| formula | symmetry | theory | mixing enthalpy with respect to P21/m As₂SSeBr₂ and P21/m As₂SSeCl₂ [meV per atom] |
|---|---|---|---|
| As2SSeBrCl | Pm | PBE+D3(BJ) | 1.742 |